Simulation summary

| compound | space group | functional | V$_{MLIP}$ (MLIP-relaxed geometry, not DFT-relaxed) [A^3/atom] | MLFF formation energy E$_{form}$ of the MLFF-optimised structure without DFT re-optimisation [eV/atom] | machine-learned force field energy above the hull of competing phases (MLFF-optimised geometry, not optimised by DFT) [meV atom⁻¹] |
|---|---|---|---|---|---|
| Sn2Ir3Dy | P6/mmm | a learned potential, on a structure that the potential relaxed and DFT didn't | 19.13 | -0.415 | 199 |